DFT results

According to DFT-r2SCAN, the Co-Au-Sn compound Co$_3$AuSn$_6$ (R$\bar{3}$m) has a volume of 19 Å3/atom.
According to MACE-MPA-0 (machine-learned potential), the barium hafnium telluride Ba$_5$Hf$_4$Te$_{13}$ (I4/mmm) has a volume of 36 Å3/atom.
According to rMS-RPBEl, the Ir-Zn compound Ir$_7$Zn (Fm$\bar{3}$m) has a volume of 14 Å3/atom.
According to r²SCAN+rVV10, the V-Ni-Al compound VNi$_2$Al (P4/mmm) (+1% biaxial strain in the (001) plane) has a volume of 12 Å3/atom.
According to DFT-PBEsol, InGeTe$_3$ (P2$_1$/m) has a volume of 30 Å3/atom.
According to DFT-PBEsol, the cobalt palladium arsenide CoPdAs (P4/nmm) has a volume of 13 Å3/atom.
According to DFT-r2SCAN, ordered Al$_{0.875}$Ga$_{0.125}$P$_{0.25}$As$_{0.75}$ (Pmm2) has a volume of 22 Å3/atom.
According to MACE-MPA-0 (machine-learned potential), the Nb-Mo compound NbMo$_6$ (R$\bar{3}$m) (+2.4% biaxial strain in the (0001) plane) has a volume of 16 Å3/atom.